According to DFT (r2SCAN), Zr2FeIr (P4/mmm) has a magnetization of 0.16 T and an electron spin polarisation at εF of 51 %. At the r²SCAN+U level, Na3Y2CrO6 (C2/m) shows a magnetization of 0.23 T. According to DFT (r2SCAN), Mn6GeSi (P4/mmm) has a magnetization of 0.029 T and an electron spin polarisation at εF of -9 %. At the r²SCAN+rVV10 level, C₈H₂₀N₁₄Ni (P1̄, No. 2) shows a magnetization of 0.068 T. At the DFT (r2SCAN) level, TiRuC (P6̄2m, No. 189) shows a magnetization of 0.030 T and an electron spin polarisation at εF of 9 %. At the r²SCAN+rVV10 level, PuTeO5 (Pbcm) shows a magnetization of 0.22 T. According to DFT (r2SCAN), CoNiPt (Imm2, No. 44) has a magnetization of 0.97 T and an electron spin polarisation at εF of -59 %. At the DFT (r2SCAN) level, CoZnGe (P4₂/mmc, No. 131) shows a magnetization of 0.054 T and an electron spin polarisation at εF of 5 %. According to DFT (r2SCAN), NaNbF₅ (C2/c, No. 15) has a magnetization of 0.11 T. According to r²SCAN+U+rVV10, Pu₂VCl₈ (C2/m, No. 12) has a magnetization of 0.55 T. At the r²SCAN+rVV10 level, Ba₄InN (Cmcm, No. 63) shows a magnetization of 0.006 T and an electron spin polarisation at εF of 74 %. According to DFT (r2SCAN), CaCo₆Sb₄ (P6̄m2, No. 187) has a magnetization of 0.42 T and an electron spin polarisation at εF of -14 %. According to DFT (r2SCAN), V₄Mn₅Fe (P4/mmm, No. 123) has a magnetization of 0.62 T and an electron spin polarisation at εF of -38 %. At the DFT (r2SCAN) level, GaCr₂Se₄ (Fd3̄m, No. 227) shows a magnetization of 0.52 T and an electron spin polarisation at εF of 70 %. At the r²SCAN+rVV10 level, Cs₂LiAmI₆ (Fm3̄m, No. 225) shows a magnetization of 0.16 T. At the r²SCAN+rVV10 level, Ba₄NpSe₆ (R3̄c, No. 167) shows a magnetization of 0.097 T.